First-principles data

compound  symmetry  case  theory  remark  result
BaAl2S2Se2  Cccm  As substituting for Se, 6.25% As  r2SCAN+D3(BJ)  -  net magnetic moment of the simulation cell (spin only) 1 Bohr magnetons; largest on-site spin moment 0.416 Bohr magnetons
LiLa2FeO6  #148  scandium incorporated on the lanthanum sublattice (Sc(La)), substituted fraction x = 1/8  PBEsol+U  not the ground state  net magnetic moment of the simulation cell (spin only) 12 Bohr magnetons; largest on-site spin moment 2.753 Bohr magnetons
LaAuS2  #57  phosphorus incorporated on the sulfur sublattice (P(S)) (5-fold site), substituted fraction x = 1/16  r2SCAN+rVV10  -  net magnetic moment of the simulation cell (spin only) 1 Bohr magnetons; largest on-site spin moment 0.245 Bohr magnetons
ZrI3  #193  tellurium incorporated on the iodine sublattice (Te(I)), 16.7% Te-doped  HSE06+D3(BJ)  doubtful: a missing or small moment may come from starting with too little spin, or none  net magnetic moment of the simulation cell (spin only) 0.000 Bohr magnetons; largest on-site spin moment 0.000 Bohr magnetons
wurtzite-derived Mg2PN3  -  iridium incorporated on the magnesium sublattice (Ir(Mg)), substituted fraction x = 1/12  LDA  -  net magnetic moment of the simulation cell (spin only) 0.999 Bohr magnetons; largest on-site spin moment 0.566 Bohr magnetons
CrMnO4  #63  indium incorporated on the chromium sublattice (In(Cr)), substituted fraction x = 1/6  PBEsol  not the ground state; doubtful: the moment doesn't fit the electron count, so bands are partly filled on this k-mesh  net magnetic moment of the simulation cell (spin only) 26.79 Bohr magnetons; largest on-site spin moment 3.395 Bohr magnetons
Ga4TeSeS2  -  Sb substituting for Se in a sheet, 1 in 4  r2SCAN  -  net magnetic moment of the simulation cell (spin only) 1 Bohr magnetons; largest on-site spin moment 0.217 Bohr magnetons
TiV2MoO10  #75  neutral vanadium vacancy defect (Va(V)), 28-site supercell  LDA  -  net magnetic moment of the simulation cell (spin only) 1 Bohr magnetons
SrInP  #156  neutral strontium vacancy defect (v(Sr)), 27-site supercell  PBEsol  doubtful  net magnetic moment of the simulation cell (spin only) 0.240 Bohr magnetons; largest on-site spin moment 0.024 Bohr magnetons
Pb3O4  Pbam  As substituting for Pb (site 1 of 2), 1 in 12  SOGGA  doubtful  net magnetic moment of the simulation cell (spin only) 0.332 Bohr magnetons; largest on-site spin moment 0.074 Bohr magnetons
MgCdZnSe3  #44  neutral hydrogen interstitial (H(i)), 30-site supercell  PBEsol  -  net magnetic moment of the simulation cell (spin only) 1 Bohr magnetons; largest on-site spin moment 0.406 Bohr magnetons
CaMgSc4O8  R3m  Cd substituting for Sc (4-fold site), 1 in 16  optB88-vdW  -  net magnetic moment of the simulation cell (spin only) 0.996 Bohr magnetons; largest on-site spin moment 0.108 Bohr magnetons
Ba2ZrRuO6  #225  neutral oxygen vacancy defect (v(O)), 30-site supercell  HSE06  -  net magnetic moment of the simulation cell (spin only) 6 Bohr magnetons; largest on-site spin moment 1.677 Bohr magnetons
Ni5Cu7  #156  palladium incorporated on the copper sublattice (Pd(Cu)) (site 1 of 7), 14.3% Pd-doped  LDA  doubtful  net magnetic moment of the simulation cell (spin only) 2.417 Bohr magnetons
NaTaN2  #122  neutral sodium vacancy defect (v(Na)), 32-site supercell  r2SCAN  -  net magnetic moment of the simulation cell (spin only) 1 Bohr magnetons; largest on-site spin moment 0.142 Bohr magnetons
K4AuCuAs2  #12  mercury incorporated on the gold sublattice (Hg(Au)), substituted fraction x = 1/4  r2SCAN  doubtful: the moment doesn't fit the electron count, so bands are partly filled on this k-mesh  net magnetic moment of the simulation cell (spin only) 0.750 Bohr magnetons; largest on-site spin moment 0.071 Bohr magnetons